DFT results

| Formula | Symmetry | Method | Shear modulus [GPa] | Tensile modulus [GPa] |
|---|---|---|---|---|
| LiGe2N3 | Cmc21 | r2SCAN meta-GGA | 95 | 230 |